We ran DFT-PBE on Hf4ZrC4P (R3m) and found that its theoretical energy gap is 0.00 eV.
When the cesium selenide Cs₂Se (#194) (2 GPa) is calculated with HSE06@PBE, the theoretical energy gap is 3.07 eV.
We ran HSE06@PBE on ordered Ga₀.₂₅Al₀.₇₅P₀.₂₅Sb₀.₂₅As₀.₅ (#38) ((001) biaxial strain, ε = +3.6%) (remark: doubtful: the k-points may have missed a band edge, or a crossing of bands) and found that its theoretical energy gap is 1.09 eV.
When K2BaSi4 (Ima2) (+0.75% biaxial strain in the (001) plane) is calculated with DFT-PBE, the theoretical energy gap is 1.18 eV.
We ran DFT-PBE on Nb₃CN₂ (#71) and found that its theoretical energy gap is 0.00 eV.
When cubic SrSnO₃ (-1% [001] uniaxial strain) is calculated with HSE06@PBE, the theoretical energy gap is 2.77 eV. Experimentally, unstrained SrSnO3 (Pnma) has a band gap of 3.93 eV.
When MnP-type FeP (#62) ((010) biaxial strain, ε = -3%) is calculated with DFT-PBE, the theoretical energy gap is 0.00 eV.
When ScSb₃Se₄Te₂ (#160) (-2% [0001] uniaxial strain) is calculated with DFT (LDA) (remark: doubtful: the gap is so narrow that the bands may be crossed or inverted), the theoretical energy gap is 0.10 eV.
When Sr₂H₂ClBr (#99) (+1.6% [100] uniaxial strain) is calculated with GW (G0W0@LDA), the theoretical energy gap is 5.92 eV.
When ordered K₀.₅Na₀.₅F (#166) (+6.75% shear deformation between [112̄0] and [0001]) is calculated with HSE06@PBE, the theoretical energy gap is 8.32 eV.
When InAl3O6 (Cm) (+0.5% biaxial strain in the (001) plane) is calculated with HSE06@PBE, the theoretical energy gap is 4.77 eV.
When ScSbSeTe₂ (#44) is calculated with DFT-PBE, the theoretical energy gap is 0.00 eV.
When the cobalt platinum nickel silicide CoPtNi₂Si₄ (#6) ((001) biaxial strain, ε = +2%) is calculated with r2SCAN+rVV10, the theoretical energy gap is 0.00 eV.
We ran HSE06@PBE on CuAu-I Al₀.₅Ga₀.₅As and found that its theoretical energy gap is 1.88 eV.
We ran HSE06@PBE on SiS2 (C2) and found that its theoretical energy gap is 3.34 eV.
When ordered Ge₀.₂₅Si₀.₇₅O₂ (#5) (+2.4% uniaxial deformation along [010], cell otherwise fixed) is calculated with HSE06@PBE, the theoretical energy gap is 6.70 eV.